Simulation summary

gaseous ZrCl3, name: zirconium trichloride; binary-encounter-Bethe (BEB) theory on Hartree-Fock orbitals with an ωB97M-V threshold (remark: not checked against measurements; Hartree-Fock's electronic state may differ from DFT's); total electron impact ionisation cross-section at 10 eV 0.213 Å²; total electron impact ionisation cross-section at 12 eV 0.424 Å²; total electron impact ionisation cross-section at 15 eV 1.71 Å²; total electron impact ionisation cross-section at 20 eV 5.14 Å²; total electron impact ionisation cross-section at 30 eV 9.29 Å²; total electron impact ionisation cross-section at 50 eV 12.5 Å²
gaseous AlMe3(OH2), name: aquatrimethylaluminium; binary-encounter-Bethe (BEB) theory on Hartree-Fock orbitals with an ωB97M-V threshold (remark: not checked against measurements); total electron impact ionisation cross-section at 10 eV 0.154 Å²; total electron impact ionisation cross-section at 12 eV 0.774 Å²; total electron impact ionisation cross-section at 15 eV 2.27 Å²; total electron impact ionisation cross-section at 20 eV 5.72 Å²; total electron impact ionisation cross-section at 30 eV 10.5 Å²; total electron impact ionisation cross-section at 50 eV 14.1 Å²
gaseous InH(NH2)2, name: diamidohydridoindium; binary-encounter-Bethe (BEB) theory on Hartree-Fock orbitals with an ωB97M-V threshold (remark: not checked against measurements); total electron impact ionisation cross-section at 10 eV 0.146 Å²; total electron impact ionisation cross-section at 12 eV 0.613 Å²; total electron impact ionisation cross-section at 15 eV 1.74 Å²; total electron impact ionisation cross-section at 20 eV 3.71 Å²; total electron impact ionisation cross-section at 30 eV 6.43 Å²; total electron impact ionisation cross-section at 50 eV 8.99 Å²
gaseous SiEt(OMe)3, name: ethyltrimethoxysilane; binary-encounter-Bethe (BEB) theory on Hartree-Fock orbitals with an ωB97M-V threshold (remark: not checked against measurements); total electron impact ionisation cross-section at 10 eV 0.000724 Å²; total electron impact ionisation cross-section at 12 eV 0.230 Å²; total electron impact ionisation cross-section at 15 eV 1.54 Å²; total electron impact ionisation cross-section at 20 eV 5.40 Å²; total electron impact ionisation cross-section at 30 eV 12.2 Å²; total electron impact ionisation cross-section at 50 eV 18.4 Å²
gaseous CS2, name: carbon disulfide; binary-encounter-Bethe (BEB) theory on Hartree-Fock orbitals with an ωB97M-V threshold (remark: not checked against measurements); total electron impact ionisation cross-section at 10 eV 0.00492 Å²; total electron impact ionisation cross-section at 12 eV 0.713 Å²; total electron impact ionisation cross-section at 15 eV 1.77 Å²; total electron impact ionisation cross-section at 20 eV 3.79 Å²; total electron impact ionisation cross-section at 30 eV 6.36 Å²; total electron impact ionisation cross-section at 50 eV 8.19 Å²
gaseous NiH(acac), name: (acetylacetonato)hydridonickel; binary-encounter-Bethe (BEB) theory on Hartree-Fock orbitals with an ωB97M-V threshold (remark: not checked against measurements; its ionization threshold is unsure; Hartree-Fock's electronic state may differ from DFT's); total electron impact ionisation cross-section at 10 eV 0.192 Å²; total electron impact ionisation cross-section at 12 eV 0.741 Å²; total electron impact ionisation cross-section at 15 eV 1.86 Å²; total electron impact ionisation cross-section at 20 eV 4.74 Å²; total electron impact ionisation cross-section at 30 eV 9.61 Å²; total electron impact ionisation cross-section at 50 eV 14.3 Å²
gaseous SeS, name: selenium monosulfide; binary-encounter-Bethe (BEB) theory on Hartree-Fock orbitals with an ωB97M-V threshold (remark: not checked against measurements); total electron impact ionisation cross-section at 10 eV 0.172 Å²; total electron impact ionisation cross-section at 12 eV 0.863 Å²; total electron impact ionisation cross-section at 15 eV 2.16 Å²; total electron impact ionisation cross-section at 20 eV 4.13 Å²; total electron impact ionisation cross-section at 30 eV 6.39 Å²; total electron impact ionisation cross-section at 50 eV 7.77 Å²
gaseous SnMe3(OAc), name: (acetato)trimethyltin; binary-encounter-Bethe (BEB) theory on Hartree-Fock orbitals with an ωB97M-V threshold (remark: not checked against measurements); total electron impact ionisation cross-section at 10 eV 0.0403 Å²; total electron impact ionisation cross-section at 12 eV 0.480 Å²; total electron impact ionisation cross-section at 15 eV 1.74 Å²; total electron impact ionisation cross-section at 20 eV 5.92 Å²; total electron impact ionisation cross-section at 30 eV 12.3 Å²; total electron impact ionisation cross-section at 50 eV 17.8 Å²
gaseous ReO(OH), name: hydroxooxorhenium; binary-encounter-Bethe (BEB) theory on Hartree-Fock orbitals with an ωB97M-V threshold (remark: not checked against measurements; Hartree-Fock's electronic state may differ from DFT's); total electron impact ionisation cross-section at 10 eV 0.145 Å²; total electron impact ionisation cross-section at 12 eV 0.513 Å²; total electron impact ionisation cross-section at 15 eV 1.23 Å²; total electron impact ionisation cross-section at 20 eV 2.88 Å²; total electron impact ionisation cross-section at 30 eV 5.26 Å²; total electron impact ionisation cross-section at 50 eV 7.28 Å²
gaseous AuI2, name: gold diiodide; binary-encounter-Bethe (BEB) theory on Hartree-Fock orbitals with an ωB97M-V threshold (remark: not checked against measurements; Hartree-Fock's electronic state may differ from DFT's); total electron impact ionisation cross-section at 10 eV 0.219 Å²; total electron impact ionisation cross-section at 12 eV 1.25 Å²; total electron impact ionisation cross-section at 15 eV 3.73 Å²; total electron impact ionisation cross-section at 20 eV 7.48 Å²; total electron impact ionisation cross-section at 30 eV 11.9 Å²; total electron impact ionisation cross-section at 50 eV 14.7 Å²
gaseous AlMe2I, name: iododimethylaluminium; binary-encounter-Bethe (BEB) theory on Hartree-Fock orbitals with an ωB97M-V threshold (remark: not checked against measurements); total electron impact ionisation cross-section at 10 eV 0.141 Å²; total electron impact ionisation cross-section at 12 eV 1.16 Å²; total electron impact ionisation cross-section at 15 eV 3.10 Å²; total electron impact ionisation cross-section at 20 eV 6.78 Å²; total electron impact ionisation cross-section at 30 eV 11.1 Å²; total electron impact ionisation cross-section at 50 eV 14.0 Å²
gaseous CrBr2, name: chromium dibromide; binary-encounter-Bethe (BEB) theory on Hartree-Fock orbitals with an ωB97M-V threshold (remark: not checked against measurements; its ionization threshold is unsure; Hartree-Fock's electronic state may differ from DFT's); total electron impact ionisation cross-section at 10 eV 0.0142 Å²; total electron impact ionisation cross-section at 12 eV 0.475 Å²; total electron impact ionisation cross-section at 15 eV 2.55 Å²; total electron impact ionisation cross-section at 20 eV 5.47 Å²; total electron impact ionisation cross-section at 30 eV 8.78 Å²; total electron impact ionisation cross-section at 50 eV 11.0 Å²
gaseous SiCl2(OSiMe3), name: dichloro(trimethylsiloxo)silicon; binary-encounter-Bethe (BEB) theory on Hartree-Fock orbitals with an ωB97M-V threshold (remark: not checked against measurements); total electron impact ionisation cross-section at 10 eV 0.182 Å²; total electron impact ionisation cross-section at 12 eV 0.443 Å²; total electron impact ionisation cross-section at 15 eV 1.99 Å²; total electron impact ionisation cross-section at 20 eV 6.91 Å²; total electron impact ionisation cross-section at 30 eV 14.0 Å²; total electron impact ionisation cross-section at 50 eV 19.9 Å²
gaseous PdS, name: palladium monosulfide; binary-encounter-Bethe (BEB) theory on Hartree-Fock orbitals with an ωB97M-V threshold (remark: not checked against measurements; Hartree-Fock's electronic state may differ from DFT's); total electron impact ionisation cross-section at 10 eV 0.321 Å²; total electron impact ionisation cross-section at 12 eV 1.11 Å²; total electron impact ionisation cross-section at 15 eV 2.46 Å²; total electron impact ionisation cross-section at 20 eV 4.54 Å²; total electron impact ionisation cross-section at 30 eV 7.09 Å²; total electron impact ionisation cross-section at 50 eV 8.93 Å²
gaseous CoF, name: cobalt monofluoride; binary-encounter-Bethe (BEB) theory on Hartree-Fock orbitals with an ωB97M-V threshold (remark: not checked against measurements; Hartree-Fock's electronic state may differ from DFT's; a ground state's spin is unsure; spin-contaminated); total electron impact ionisation cross-section at 10 eV 0.175 Å²; total electron impact ionisation cross-section at 12 eV 0.450 Å²; total electron impact ionisation cross-section at 15 eV 0.799 Å²; total electron impact ionisation cross-section at 20 eV 1.55 Å²; total electron impact ionisation cross-section at 30 eV 2.70 Å²; total electron impact ionisation cross-section at 50 eV 3.72 Å²
gaseous CoCl2(tmeda), name: dichloro(tetramethylethylenediamine)cobalt; binary-encounter-Bethe (BEB) theory on Hartree-Fock orbitals with an ωB97M-V threshold (remark: not checked against measurements; Hartree-Fock's electronic state may differ from DFT's); total electron impact ionisation cross-section at 10 eV 0.139 Å²; total electron impact ionisation cross-section at 12 eV 0.961 Å²; total electron impact ionisation cross-section at 15 eV 3.42 Å²; total electron impact ionisation cross-section at 20 eV 8.95 Å²; total electron impact ionisation cross-section at 30 eV 17.7 Å²; total electron impact ionisation cross-section at 50 eV 25.6 Å²